Computed values

| Formula | System | Theory | Remark | ¹¹⁵In quadrupolar coupling constant C_Q [MHz] |
|---|---|---|---|---|
| amorphous phase of InGaZnO4 (3 K/ps quench) | In atom (bonded to 4 O at 2.03 to 2.18 Å), defect-free, quenched sample 5 | LAK on r2SCAN geometries | such values missed their lab check, which had only other elements; a learned potential made the glass | -270 |